Calculated properties

With HSE06 on r2SCAN geometries, we obtain for an O atom (bonded to 1 Ga and 2 Zn; 3.63 Å from the defect) at interstitial H (charge -1; as a hydroxyl; nearest metals Zn at 2.5 Å, Zn at 2.6 Å, In at 2.7 Å, In at 2.8 Å and Zn at 2.9 Å) in amorphous oxide with a metal composition of In:Ga:Zn = 1:1:4 (remark: such values missed their lab check; a learned potential made the glass; it may ionize in a larger cell; metals trap two of the electrons, and in HSE06 such forms are almost never as stable as charge +1) a quadrupole coupling C_Q of ¹⁷O of 3.75 MHz. Calculations on the Cu(100) slab with a single Ge-for-Cu substitution at 3.6 Å depth with rev-vdW-DF2 (remark: this method missed its lab check on pure metals) yield a substitution energy (Ge taken from solid Ge, Cu returned to solid Cu) of 0.01 eV and a segregation energy (from the like site 5.4 Å deep, negative if this site is favored) of 0.02 eV. With HSE06 on r2SCAN geometries, we obtain for an O atom (bonded to 1 In and 3 Zn; 3.29 Å from the defect) at interstitial H (charge -1; as a hydroxyl; nearest metals Zn at 2.5 Å, Zn at 2.5 Å, In at 2.5 Å, Zn at 2.6 Å and Zn at 2.8 Å) in a-In-Zn-O (cation ratio In:Zn = 1:2) (remark: such values missed their lab check; a learned potential made the glass; metals trap two of the electrons, and in HSE06 such forms are almost never as stable as charge +1) a quadrupole coupling C_Q of ¹⁷O of 1.99 MHz. Calculations on a Cl atom (bonded to Al; one of 3 alike) of intact adsorbed AlCl3 on α-quartz SiO₂(0001) with a geminal silanol density of 9.7 nm⁻² (θ = 0.70 nm⁻²) with r2SCAN+rVV10 yield a bond length Cl-Al of 2.12 Å and a height above the adsorbate-free surface's top heavy atom of 1.9 Å. Calculations on Ga:Hf₀.₅Zr₀.₅O₂ in the antipolar Pbca phase, 6.25 cation% Ga, with compensating V_O on 1.56% of O sites (εxx = εyy = -1% referred to the polar phase's (111) plane, this phase's own lowest-energy orientation, one SQS realization, Hf₁₅Zr₁₅Ga₂O₆₃) with r2SCAN (remark: not checked against measurements) yield a shortest edge of the pseudocubic cell of 5.001 Å, a middle edge of the pseudocubic cell of 5.057 Å and a longest edge of the pseudocubic cell of 5.218 Å. Calculations on an O atom (bonded to C, and to 2 Mo of the surface; one of 2 alike) of intact adsorbed Mo(CO)6 on pristine Mo(110) (θ = 0.89 nm⁻²) with PBEsol ΔSCF on r2SCAN+rVV10 geometries (remark: its lab check passed, but had no case like this; partly dissociated, with a bond stretched by over 18%) yield a core-level O 1s binding energy (from the Fermi level, calibrated to one measured line) of 531.37 eV. With HSE06 ΔSCF on r2SCAN geometries, we obtain for a Ga atom (neighbours O at 1.84, 1.91 and 1.96 Å; H at 1.56 Å; nearest metal Zn at 3.02 Å; 1.56 Å from the defect) at interstitial H (charge -1; as H on metal; nearest metals Ga at 1.6 Å, Zn at 2.5 Å, Zn at 2.8 Å, Ga at 3.1 Å and Ga at 3.2 Å) in amorphous InGaZnO4 (cooled at 270 K/ps) (remark: not checked against measurements; a learned potential made the glass; usually not the lowest form at this charge; without the cell's charged background, about 0.2 eV higher per unit of positive charge) a core-level Ga 2p binding-energy shift (relative to its element's mean in the defect-free film) of -0.64 eV. Calculations on aqueous [AuCl3(OH)]⁻ (square planar, singlet) with B3LYP-D4/C-PCM with 12 explicit outer waters yield a mean bond length from Au to Cl of 2.333 Å, a mean bond length from Au to hydroxide of 1.997 Å, a number of hydrogen bonds donated to the outer waters of 1 and a number of hydrogen bonds accepted from the outer waters of 5. With HISS, we obtain for interstitial O in amorphous In-Ga-Zn oxide (In:Ga:Zn = 3:1:2) (at a site where it rests at charge 0 as a peroxide ion, with O bonded to Zn at 2.16 Å, In at 2.21 Å, In at 2.40 Å, and O bonded to In at 2.12 Å, In at 2.25 Å) (remark: a learned potential made the glass; not checked against measurements, and a related check on crystals missed; one site in one model; includes a lasting rearrangement of the glass) a transition level below conduction band (0/-2) of 1.35 eV and a transition level above valence band (0/-2) of 1.83 eV. With r2SCAN, we obtain for Si-site As at the commensurate WSi₂(110)/TaN(0001) heterointerface, with tetragonal WSi₂ and Ta-terminated TaN of WC type (1 solute per 0.71 nm², 4:9 surface unit cell match, twist angle 0.2°, TaN strain 3.1% and 2.3%) (remark: this method missed its lab check; an idealized interface, with no sites tried inside the TaN; the host has moments that may be an artifact; the conductor would break within itself first) a Rice-Wang change in the work of separation per solute atom (negative if embrittling) (solute on the TaN fracture surface) of -2.42 eV and a change in the work of separation per area (solute on the TaN fracture surface) of -0.55 J/m². Calculations on interstitial O in amorphous In-Zn oxide (In:Zn = 1:3) (at a site where it rests at charge 0 as a peroxide ion, with O bonded to Zn at 1.94 Å, Zn at 2.09 Å, In at 2.42 Å, and O bonded to Zn at 2.01 Å, In at 2.16 Å, Zn at 2.50 Å) with r2SCAN (remark: a learned potential made the glass; not checked against measurements, and a related check on crystals missed; a single hole may be bound too weakly; one site in one model) yield a transition level below conduction band (0/-1) of 0.23 eV, a transition level below conduction band (-1/-2) of 0.26 eV, a transition level above valence band (0/-1) of 0.64 eV and a transition level above valence band (-1/-2) of 0.61 eV. Calculations on the reaction Hf(NMe2)4 → HfC8H24N4(H)* (in which the surface's O-H bond parts, with what it took from the surface in brackets; Hf(NMe2)4 = tetrakis(dimethylamido)hafnium) at a full inhibitor layer of methoxytrimethylsilane (bound by SiMe3(OMe) + H* → SiC3H9* + CH4O; 2.5 per nm²) on OH-terminated amorphous HfO₂ (6.7 OH nm⁻²) (lateral cell area: 1.19 nm²) with r2SCAN+rVV10 (remark: not checked against measurements; an unconfirmed saddle; one patch of a glass that a learned potential made) yield a transition-state energy (relative to the separated reactants) of -0.59 eV, an activation barrier (from the adsorbed state) of 0.30 eV and a shift of the transition-state energy by the inhibitor (inhibited less uninhibited surface, each at its best site) of 1.86 eV. With B2GP-PLYP-D3(BJ)//ωB97X-D3(BJ), we obtain for the gas-phase dissociation ZnEtCl → ZnEt + Cl (remark: not checked against measurements) a bond dissociation energy at 0 K of 4.57 eV. With ωB97M-V//ωB97X-D3(BJ), we obtain for dissociative electron attachment to gas-phase SiH(SH) producing SiH⁻ and SH (remark: not checked against measurements) a thermochemical threshold energy at 0 K of 2.74 eV. With transition-state theory on rev-vdW-DF2//r2SCAN+rVV10, we obtain for the reaction O-H* + Ti(OiPr)4 → O-Ti(OiPr)3* + iPrOH (first ligand exchange) on hydroxylated anatase TiO₂(001) with 4.7 terminal OH/nm² (1.28 nm² slab cell) (remark: r2SCAN+rVV10 missed its lab check on barriers; a barrierless path may exist; a lower path may exist; the products lie above the transition state) a log10 of the rate constant of crossing the barrier in s⁻¹ (from the adsorbed state, 100 °C) of 10.5, a log10 of the rate constant of crossing the barrier in s⁻¹ (from the adsorbed state, 200 °C) of 10.9, a log10 of the rate constant of crossing the barrier in s⁻¹ (from the adsorbed state, 300 °C) of 11.2 and a log10 of the rate constant of crossing the barrier in s⁻¹ (from the adsorbed state, 400 °C) of 11.4. Calculations on CF₂O* → CF₂* + O* on Ru(0001) with harmonic transition-state theory on rev-vdW-DF2 (remark: this method missed its lab check on barriers) yield a log10 of the forward rate constant in s⁻¹ (200 °C) of 5.7, a log10 of the forward rate constant in s⁻¹ (300 °C) of 7.1, a log10 of the forward rate constant in s⁻¹ (400 °C) of 8.0, a log10 of the backward rate constant in s⁻¹ (300 °C, per site at unit coverages) of 1.7 and a log10 of the reaction probability per collision from the gas (300 °C) of -2.5. With HSE06 on r2SCAN+rVV10 geometries, we obtain for the polar Pca2₁ phase of HfO₂ with 6.25 cat.% Sr and compensating vacancies on 3.12% of O sites, the Sr filling adjacent cation planes perpendicular to b in turn (zero stress, Hf₃₀Sr₂O₆₂ supercell, lowest-energy unconstrained polarization switching path found for 32 formula units) a calculated band gap (at the transition state) of 5.25 eV. With r2SCAN-D4/SMD//B3LYP-D4, we obtain for Sn–O scission by 2 HF(aq) in the Sn(OH)₃-OSn(OH)₃ cluster representing SnO₂ (3 extra explicit H2O, [preassociated etchant] = 1 M, via initial coordination of the entering group to the metal) (remark: this method missed its lab check; includes the metal's uptake of water; the metal may hold too few waters; forms with a further bridge, which can be much lower, were left out) a Gibbs energy of the product complex relative to the separated reactants (25 °C) of -131.1 kJ/mol. With optB88-vdW//rev-vdW-DF2, we obtain for the formation of MoCl₄* and Cl* from MoCl₅* on the Mo/N-terminated β-Mo₂N(001) slab (remark: the same calculation in rev-vdW-DF2 missed its lab check; it probably has a faster way to split) an activation barrier from the adsorbed reactant of 0.30 eV and an energy of the transition state relative to the gas-phase reactant of -6.43 eV. With CCSD(T)//ωB97X-D3(BJ), we obtain for dissociative electron capture by gaseous SiHFCl₂ to give SiHCl₂⁻ and atomic fluorine (remark: not checked against measurements) a thermochemical threshold energy at 0 K of 4.35 eV. Calculations on a substitutional S dopant complexed with the Cl interstitial in Si-I (charge 0, spin 1/2, about Cs symmetry, nucleus: S with 2 Si at 2.18 Å, part of the defect, 3.28 Å from the atom with the most spin) with HSE06 (remark: the isotropic part lacks core polarization) yield an isotropic ³³S hyperfine coupling a of 21.5 MHz and an axial ³³S hyperfine coupling b (A∥ = a + 2b) of 0.95 MHz. With RPBE ΔSCF on r2SCAN+rVV10 geometries, we obtain for a C atom (bonded to 2 F, and to 2 Rh of the surface) of intact adsorbed CF2 on bare Rh(111) (coverage 1.01 per nm²) (remark: not checked against measurements) a core-level C 1s binding-energy shift (relative to C bonded to 2 F in gaseous CF2, after adding the adsorbate-free surface's work function) of -5.98 eV. Calculations on an O atom (bonded to 1 Si at 1.59 Å and 1 In at 2.00 Å with an angle of 144°; 2.6 Å from the defect's centre; 1.1 Å into the amorphous SiO2 from the interface) at an O vacancy (charge +2; 1.3 Å into the amorphous InGaZnO4 from the interface) in a stack of amorphous InGaZnO₄ with an amorphous SiO₂ overlayer with PBEsol ΔSCF on HSE06 geometries (remark: atoms' shifts narrowly missed their lab check; one small model of the interface; includes a wider rearrangement of the stack; atoms move off their sites; includes this model's interface dipole) yield a final-state (screening) part of the O 1s shift (relative to the mean line inside the amorphous InGaZnO4 without the defect) of 0.99 eV. With HISS, we obtain for vacant O site near the boundary between non-crystalline HfO₂ and non-crystalline InGaZn₄O₇ (at a depth of 0.6 Å in amorphous InGaZn₄O₇ from interface 1, with 1 Ga, 1 Hf and 1 Zn nearest neighbors, EF = E_VBM of a-InGaZn₄O₇, relative to molecular O₂) (remark: one site in one model; a nearby site is lower; a lower state of another sort isn't counted; includes a wider rearrangement of the stack; not converged with the cell's size; a lower structure may be missing; not checked against measurements) a formation energy (charge +2) of -2.30 eV. With a collision-limit estimate on CCSD(T)//PBE0-D3(BJ), we obtain for the gas-phase reaction SiMe3(NEt2) → SiMe2(NEt2) + Me (remark: not checked against measurements) a log10 of an upper bound on the high-pressure rate constant in s⁻¹ (200 °C) of -22.8, a log10 of an upper bound on the high-pressure rate constant in s⁻¹ (300 °C) of -15.6 and a log10 of an upper bound on the high-pressure rate constant in s⁻¹ (400 °C) of -10.6. With HSE06, we obtain for O at the N position complexed with a N vacancy in wurtzite AlN in #186 (ground-state structure at each charge state q) (remark: not checked against measurements) a relaxation volume (charge 0) of -0.2 Å³, a slope of the formation energy with tensile biaxial strain in the (001) plane (charge 0) of 34 meV/%, a slope of the formation energy with tensile strain under uniaxial stress along [100] (charge 0, minimum over orientations) of -22 meV/% and a slope of the formation energy with tensile strain under uniaxial stress along [100] (charge 0, maximum over orientations) of 80 meV/%. With optB88-vdW//rev-vdW-DF2, we obtain for surface decomposition of CH₃CHC* to CH₂CHC* + H* on the Al termination of RuAl(100) (remark: the same calculation in rev-vdW-DF2 missed its lab check) an activation barrier from the adsorbed reactant of 1.26 eV. Calculations on Sc₂BC₂ in #139 (r2SCAN lattice parameters and atomic positions) with HSE06 + Boltzmann transport with a constant mean free path (remark: the same calculation in r2SCAN missed its lab check; a component's sign depends on the scattering that is assumed) yield an ordinary weak-field Hall coefficient at 295 K (negative if electron-like) (field along a) of 0.480 ×10⁻¹⁰ m³/C, an ordinary weak-field Hall coefficient at 295 K (negative if electron-like) (field along c) of -1.41 ×10⁻¹⁰ m³/C and an ordinary weak-field Hall coefficient at 295 K (negative if electron-like) (averaged over directions) of -0.149 ×10⁻¹⁰ m³/C. With PBEsol, we obtain for the band of the rock of NH2 bonded to Si (the highest in wavenumber of 3 such; one mode per cell) at the reacting site after the step N-H* + Hf(NMe2)4 → N-Hf(NMe2)3* + HNMe2 on β-Si3N4(0001) with 6.0 NH2 and 6.0 NH per nm² (1.5 nm² cell) (remark: such values missed their lab check in r2SCAN+rVV10; the product may have lower forms) a harmonic wavenumber of 907 cm-1. Calculations on In-site-doped In₂O₃ (Ia-3) with [Ta]/([Ta] + [In]) = 3.12% (9.5×10²⁰ cm⁻³) (ordered neutral dopants, site CN = 6 (O neighbors), undoped-host lattice (r2SCAN), site sym. 2, w/o SOC) with HSE06 on r2SCAN geometries (remark: this method missed its lab check; another form is close in energy, and other methods may prefer it) yield a calculated change in the band gap (undoped host with as many electrons in jellium) of -0.215 eV, a rise of the absorption edge (undoped host with as many electrons in jellium) of 1.595 eV, an optical effective mass (undoped host with as many electrons in jellium) of 0.426 m_e and a unscreened plasma energy (undoped host with as many electrons in jellium) of 2.48 eV. With r2SCAN, we obtain for Sb at the Hf position in zircon-type HfSiO₄ (charge state +1) (remark: such values missed their lab check, which had only other elements; the frozen core may make Hf's shifts 10 to 20% too large) an initial-state Hf 4f binding-energy shift from the perfect crystal (one atom 3.6 Å from the defect's centre) of 0.28 eV. With rev-vdW-DF2, we obtain for Sn in place of one Ti atom 1.0 Å below the Si-terminated C54-TiSi2(111) surface (axes a < b < c, Sn relaxes off the site) (remark: this method missed its lab check on pure metals; the clean surface is partly reconstructed) a substitution energy (Sn taken from solid α-Sn, Ti returned to solid Ti) of 1.96 eV and a segregation energy (from the like site 4.7 Å deep, negative if this site is favored) of -2.62 eV.